Q: What does HSE06 give for tetragonal CdInGaGeN<sub>4</sub> (I-4) (ε_[100] = -3%, uniaxial)?
A: The unit cell dimension c is 9.132 Å, the density is 6.768 g cm⁻³, the mean nearest-neighbour (NN) spacing is 1.955 Å, the distance from nitrogen to the closest atom in its first coordination shell is 1.859 Å, the d<sub>max</sub> from N to its first coordination shell is 2.242 Å and the average transverse strain is 1.194 %.

Task: estimate the HISS+SOC result for tetragonal ZrIn<sub>2</sub>Ga (I4/mmm).
Answer: average volume per atom 20 Å³/atom

Task: estimate the HSE06 result for orthorhombic Pb<sub>6</sub>S<sub>2</sub>SeTe<sub>3</sub> (Pmmm).
Answer: d<sub>max</sub> from Pb to its first coordination shell 3.216 Å

Q: What does r²SCAN give for trigonal Ni<sub>2</sub>Au<sub>3</sub>CuSn<sub>6</sub> (P-31m) ((0001)-plane biaxial strain: +0.5%)?
A: The lattice parameter a is 7.230 Å, the unit cell dimension c is 5.296 Å, the density is 10.28 g cm⁻³, the mean nearest-neighbour (NN) spacing is 2.646 Å, the distance from gold to the closest atom in its first coordination shell is 2.648 Å and the d<sub>max</sub> from Au to its first coordination shell is 2.882 Å.

Q: What does mBEEF give for orthorhombic BeZn<sub>3</sub>TeS<sub>3</sub> (Imm2) (Cm-ordered, unlike-pair fraction 42%) (remark: doubtful: it includes the strain energy of another functional's geometry)?
A: The formation energy is -0.8 eV per atom.

Task: estimate the HSE12s result for IrPtCuAl3 (Pmm2).
Answer: calculated energy gap 0.0 eV

Q: What does TM give for rhombohedral Rh<sub>2</sub>NiAl<sub>4</sub> (R-3m)?
A: The density of states within about 0.2 eV of the Fermi energy is 0.301 states/eV per atom.

Q: What does OFR2 give for delta′-Ti<sub>2</sub>N (I4<sub>1</sub>/amd) (ε_[001] = +2.4%, uniaxial)?
A: The density of states within about 0.2 eV of the Fermi energy is 0.408 states/eV per atom, the E(ε) − E(0) is 5.676 meV/atom and the tension-positive uniaxial stress is 6.459 GPa.

Q: What does HSE06 give for monoclinic Lu<sub>2</sub>C<sub>3</sub>N<sub>6</sub> (C2/m) (lattice parameters set to Y<sub>2</sub>C<sub>3</sub>N<sub>6</sub> values)?
A: The calculated energy gap is 3.7 eV.

Q: What does r2SCAN+rVV10 give for monoclinic C<sub>7</sub>H<sub>8</sub>S (P2<sub>1</sub>)?
A: The average volume per atom is 10 Å³/atom.

Task: estimate the HSE12 result for triclinic Li<sub>4</sub>AlGa<sub>3</sub>O<sub>8</sub> (P1).
Answer: calculated energy gap 6.0 eV

Task: estimate the TPSS result for monoclinic HfSnPtTe<sub>6</sub> (Cm).
Answer: calculated energy gap 0.2 eV